Calculated properties

At the r²SCAN level, tetragonal In₂Zr₄N in No. 141 shows a net moment of 0.00 μB per atom.
According to r²SCAN, TaVO5 in P4/n has an electronic permittivity by r2SCAN of 5.05.
According to GGA-PBEsol, monoclinic Ta₃Ti₂Ca₄N₉ in No. 10 has a shear modulus of 156 GPa and a Young's modulus of 377 GPa.
At the r2SCAN+rVV10 level, rhombohedral AlBiSe₂ in No. 166 shows a net moment of 0.00 μB per atom.
At the r²SCAN level, cubic SnPb₃Cs₄ in No. 218 shows a volume of 51.0 Å³ per atom.
At the r2SCAN+DMFT at 600 K with a fixed double counting level, HfMn in Pm-3m (double counting: fixed, bands: r2scan, kelvin: 600, wavelength: 5000) shows a paramagnet's gap in DMFT's optics of 0.0 eV, a reflectance at 5000 nm by DMFT of 94 % and a solar absorptance of a flat surface by DMFT of 44 %.
According to r²SCAN, a (210) slab of C15 Co₂Hf has a work function of 4.00 eV.
According to r²SCAN, monoclinic SnPtO₄ in No. 10 (no spin) has a volume of 11.5 Å³ per atom.
At the r²SCAN level, a (112̄) slab of monoclinic Zn₂I₅Cl in No. 15 shows an ionization potential of 6.40 eV.
According to r²SCAN, the (01-15) surface of Li4Mo3CrSi4B4P16 in R3m (no spin) (remark: may be polar) has a surface energy of 1.22 J/m².
At the r²SCAN level, tetragonal MoHfC₂ in No. 123 shows an energy of formation of -0.44 eV per atom.
According to HSE, orthorhombic VTl₃Se₄ in No. 62 has a calculated band gap of 2.17 eV.